Task: estimate the r2SCAN meta-GGA result for AgCuZnGeTe4 (I-4) (-2% equibiaxial strain in (001)).
Answer: calculated bandgap 0.00 eV

Task: estimate the optB86b-vdW result for Sn4Ge7C5 (Pm).
Answer: density of states within about 0.4 eV of the Fermi energy 0.274 states/eV per atom

Task: estimate the r2SCAN meta-GGA result for AlInS3 (R3m) (remark: doubtful: it includes the strain energy of another functional's geometry).
Answer: E_f -0.93 eV per atom

Task: estimate the PET-MAD-S 1.6 (machine-learned potential) result for Tl2Te5 (C2/m).
Answer: volume per atom 36.0 Å³/atom

Q: What does DFT (PBEsol) give for LaAgZn2 (Fm-3m)?
A: The volume per atom is 19.9 Å³/atom.

Task: estimate the r²SCAN+D3(BJ) result for Sn3S3Se2Te (P3m1).
Answer: E_f -0.42 eV per atom

Q: What does DFT (PBEsol) give for LiGaS2 (I-42d) (remark: without LO-TO splitting)?
A: The highest phonon wavenumber at q = 0 (without LO–TO splitting) is 382 cm-1.

Q: What does rev-vdW-DF2 give for Li2CaAsP (Cm)?
A: The density of states within about 0.4 eV of the Fermi energy is 0.173 states/eV per atom.

Q: What does MACE-MPA-0 (machine-learned potential) give for Mg2TeO5 (C2/c)?
A: The compression modulus is 127 GPa.

Q: What does DFT (PBEsol) give for MoZrCN (P4mm)?
A: The RI at 589 nm is 2.206, the RI at 193 nm is 2.118 and the optical extinction coefficient at a wavelength of 193 nm is 1.982.

Task: estimate the AM05 result for Y3LuC3 (Cc) (remark: doubtful: it includes the strain energy of another functional's geometry).
Answer: E_f -0.30 eV per atom

Task: estimate the HSE06 hybrid DFT result for AgCuIn2S4 (C2).
Answer: calculated bandgap 1.30 eV

Q: What does r2SCAN meta-GGA give for TiCo4Ge6 (I-42m)?
A: The volume per atom is 14.3 Å³/atom.

Task: estimate the r2SCAN meta-GGA result for In5GaTe8 (I-4) (at 1 GPa).
Answer: density of states within about 0.4 eV of the Fermi energy 0.267 states/eV per atom

Task: estimate the DFT (PBEsol) result for HfRhIn5 (P4/mmm).
Answer: optical reflectivity at a wavelength of 589 nm 54.46 %, RI at 589 nm 3.202, optical extinction coefficient at a wavelength of 589 nm 3.235, RI at 193 nm 0.823, optical extinction coefficient at a wavelength of 193 nm 2.426 and lowest zone-center optical phonon frequency (negative if imaginary) 71.14 cm-1

Task: estimate the HSE06 hybrid DFT result for CsCaBiBr6 (P-31c).
Answer: calculated bandgap 4.62 eV

Q: What does r2SCAN meta-GGA give for CrFe2Ni5 (I4/mmm) (remark: doubtful: it relaxed to a cell whose proportions differ from the given one's by over 8%)?
A: The magnetic moment per atom is 1.65 μB per atom.

Q: What does sX-LDA give for IrGe2 (Fm-3m)?
A: The density of states within about 0.2 eV of the Fermi energy is 0.345 states/eV per atom and the ⟨vF⟩ is 9.012 10⁵ m/s.

Task: estimate the HSE06+BSE result for MgGa2SiO6 (R3).
Answer: optical reflectivity at a wavelength of 589 nm 10.12 % and RI at 589 nm 1.933

Q: What does r²SCAN+rVV10 give for ZrW2PtS8 (P3m1)?
A: The volume per atom is 19.4 Å³/atom.

Q: What does DFT (PBEsol) give for Ni8Ga (I4/mmm)?
A: The calculated bandgap is 0.00 eV.

Task: estimate the r2SCAN meta-GGA result for Cu2Ni3Sn2 (C2/m) (-1.5% equibiaxial strain in (001)).
Answer: longest center-to-vertex distance in the Sn coordination polyhedron 2.598 Å and out-of-plane strain normal to (001) 1.664 %

Task: estimate the r2SCAN meta-GGA result for AlB5N6 (P3m1).
Answer: calculated bandgap 3.85 eV

Q: What does DFT (PBEsol) give for Co2PdCu2 (C2/m)?
A: The mean Cu-site bond distance (CN = 12) is 2.555 Å.